Calculations on the CoH(PF3)4/NH3 thermal ALD process for Co on Co(0001) (doses: 10 Pa for 2 s then 100 Pa for 10 s, with 5 s purges) with a mean-field microkinetic model on rev-vdW-DF2 (worse than guessing on published processes) (remark: this model missed its lab check; unlimited, CVD-like growth from an endless supply of gas, with solid Co2P favoured) yield a net GPC (Co, 100 °C) of 1.0 atoms/nm².